Calculated properties

When the (001) surface of Bi1 O6 Pb2 Ru1 (P21/c, #14) (thickness t = 12.5 Å) is calculated with HSE06 (remark: not the ground state), the ionization potential is 5.26 eV.
We ran PBEsol+DMFT on substitutional W on the Ca site in Ca1 Cu1 O2 (P4/mmm, #123) (25% W substitution) and found that its maximum dynamically screened moment of a d shell in the paramagnetic state is 0.000 μ_B and its maximum equal-time d-shell moment is 0.258 μ_B.
When the (010) surface of BeZn2S3 (Imm2) (11.0 Å film) is calculated with HSE06, the mean NN distance is 2.175 angstrom, the film thickness measured between the outermost atomic centers is 9.246 angstrom and the minimum interatomic distance is 2.077 angstrom.
We ran r2SCAN on As3 Cd2 P1 Si2 (C2, #5) and found that its average distance between P and its 4 nearest neighbours is 2.421 angstrom and its average distance between As and its 4 nearest neighbours is 2.504 angstrom.
When a sheet of Hf1 S1 Te1 (P2/m, #10) (1-layer slab) is calculated with HSE12, the calculated minimum vertical band gap is 0.293 eV.
We ran r2SCAN on substitutional Mg on the Bi site in eulytite (Bi4Si3O12) (1 out of 8) and found that its ΔE_sub is -0.75 eV.
We ran PBEsol on substitutional Si on the Ge site (9-fold site) in Ge3 O2 Sc4 Y2 (I4/mmm, #139) (16.7% Si substitution) and found that its D(E) averaged from about 0.4 eV below to about 0.4 eV above EF is 0.512 states/eV per atom.
We ran LDA on Ca1 La2 O2 (I4/mmm, #139) and found that its ΔHf is -2.34 eV/atom.
When Co4 Fe2 Ge1 Si3 (Pmm2, #25) is calculated with OFR2, the D(E) averaged from about 0.4 eV below to about 0.4 eV above EF is 0.714 states/eV per atom, the DOS spin polarization near EF is -22.68 % and the largest local magnetic moment (spin contribution) is 2.137 μ_B.
When Cu1 O6 Ru2 (P42/mnm, #136) is calculated with PBEsol+DMFT, the maximum dynamically screened moment of a d shell in the paramagnetic state is 0.469 μ_B, the maximum equal-time d-shell moment is 1.744 μ_B and the m*/m_band is 1.528.
When Ag1 Au8 (I4/mmm, #139) is calculated with EAM (force field), the single-crystal elastic constant C44 is 44.59 GPa, the ν_VRH is 0.413, the longitudinal wave velocity of the polycrystalline aggregate is 3.295 km s⁻¹, the isotropic aggregate VS is 1.265 km s⁻¹ and the Debye temperature derived from elastic moduli is 166.4 K.
We ran r2SCAN+SOC on Al1 S2 Sn1 (I4/mcm, #140) and found that its D(E) averaged from about 0.2 eV below to about 0.2 eV above EF is 0.329 states/eV per atom.
We ran r2SCAN on Sn substituting for Ge in Sr2AlGeAs (P-1) (1 in 6) and found that its ΔE_sub is -0.13 eV.
When Au2 Bi1 In2 Sb1 (P-4m2, #115) is calculated with PET-MAD-S 1.6 (machine-learned potential), the single-crystal elastic constant C11 is 76.58 GPa, the single-crystal elastic constant C12 is 73.81 GPa, the single-crystal elastic constant C13 is 56.46 GPa, the single-crystal elastic constant C33 is 87.94 GPa and the single-crystal elastic constant C44 is -0.77 GPa.
We ran MACE-MPA-0 (machine-learned potential) on a neutral P monovacancy in Ac1 N4 P1 Zn2 (I-42m, #121) (32-atom supercell, referenced to the pure elements) and found that its ΔEf is 11.57 eV.
When substitutional W on the Ni site in Co3 Ni1 (P63/mmc, #194) (1 out of 6) is calculated with PBEsol, the ΔE_sub is 0.70 eV.
We ran PBEsol on the (11-20) surface of Se1 Si1 Y2 (R-3m, #166) (thickness t = 12.1 Å) and found that its D(E) averaged from about 0.2 eV below to about 0.2 eV above EF is 0.425 states/eV per atom.
We ran AM05 on K1 Pt1 Rb1 Te2 (Imm2, #44) and found that its V/N is 33.9 A^3/atom.
We ran HSE06 on Hf2 Ru1 Si2 (P4/mbm, #127) and found that its calculated energy band gap is 0.00 eV.
When C1 Ge1 Ru2 Y1 (Cmcm, #63) is calculated with PBEsol, the D(E) averaged from about 0.4 eV below to about 0.4 eV above EF is 0.602 states/eV per atom, the Hill shear modulus is 71.65 GPa, the polycrystalline Young's modulus (Hill) is 190.6 GPa and the ν_VRH is 0.330.
When neutral Cu on the Nb site in Cu2 Nb1 (P63/mmc, #194) (36-site supercell) is calculated with r2SCAN, the mean radial displacement of the defect's first coordination shell (positive outward) is -0.025 angstrom and the displacement d_max of the most displaced host atom is 0.089 angstrom.
We ran PBEsol on Ba3CaAu (Pm-3m) and found that its lattice parameter a is 6.318 angstrom.
When a neutral Al monovacancy (site 3 of 3) in Al5 Nb1 Ni1 Ru5 (I-4m2, #119) (24-atom supercell, referenced to the pure elements) is calculated with MS0 (remark: doubtful: it includes the strain energy of another functional's geometry), the ΔEf is 4.69 eV.
We ran WC on the (100) surface of Fe5 Ni7 (C2/m, #12) (thickness t = 10.5 Å) and found that its D(E) averaged from about 0.2 eV below to about 0.2 eV above EF is 0.939 states/eV per atom, its DOS spin polarization near EF is -60.77 % and its largest local magnetic moment (spin contribution) is 3.107 μ_B.
We ran r2SCAN on the (001) surface of PtSn4 (P4/nbm) (11.2 Å film) and found that its E_surf is 0.40 J m-2.
We ran PBEsol on a neutral Ga vacancy (site 2 of 2) in Ba5Ga2Sb (Fmmm) (32-atom cell) and found that its D(E) averaged from about 0.4 eV below to about 0.4 eV above EF is 0.943 states/eV per atom.
When Ta2AuAl (I4/mmm) is calculated with r2SCAN+SOC, the D(E) averaged from about 0.2 eV below to about 0.2 eV above EF is 0.496 states/eV per atom and the average Fermi velocity is 5.045 10⁵ m/s.
We ran MS-B86bl on Si substituting for As (site 1 of 5) in As5Te7I (P1) (1 in 10) (remark: doubtful: it includes the strain energy of another functional's geometry) and found that its ΔE_sub is 0.64 eV.
We ran r2SCAN on a neutral Ni vacancy in ZrNi4P2 (P42/mnm) (28-atom cell) and found that its mean radial displacement of the defect's first coordination shell (positive outward) is -0.031 angstrom and its displacement d_max of the most displaced host atom is 0.107 angstrom.
When substitutional Fe on the vanadium site in alpha-V2O5 (Pmmn, #59) (1 out of 8) is calculated with r2SCAN+rVV10, the calculated largest Eg near the Fermi energy is 1.369 eV and the calculated energy gap between occupied and unoccupied states is 1.369 eV. As measured, undoped V2O5 (Pmmn) has a band gap of 2.3 eV.
When C8 Hf1 Ta2 W4 Zr1 (P-1, #2) is calculated with BEEF-vdW, the D(E) averaged from about 0.4 eV below to about 0.4 eV above EF is 0.255 states/eV per atom.
We ran rVV10 on Cr substituting for Nb in HfNb2AlC2 (P63/mmc) (25% Cr) (remark: doubtful: the run may have ended in a false, metastable or unconverged electronic or spin state) and found that its D(E) averaged from about 0.4 eV below to about 0.4 eV above EF is 0.492 states/eV per atom, its total magnetic moment per cell is 0.000 μ_B and its largest local magnetic moment (spin contribution) is 0.000 μ_B.